Within RPBE, the (010) surface of Sc2Hf3N4 (space group C2/m) (remark: on (010), with the saddle 2.77 eV below the gas) is found to have a dissociative adsorption barrier of gas-phase CO (RPBE) of 0.00 eV.
Within RPBE, the (0001) Hf2Zr3N4 surface (space group P-3m1, No. 164) (remark: on (0001), with the saddle 1.91 eV below the gas) is found to have a dissociative adsorption barrier of gas-phase CO (RPBE) of 0.00 eV.
the (111) W3Fe3C surface (space group Fd-3m, No. 227) was studied in RPBE (remark: on the WFe side of (111)), where its dissociative adsorption barrier of gas-phase CO (RPBE) equals 0.00 eV.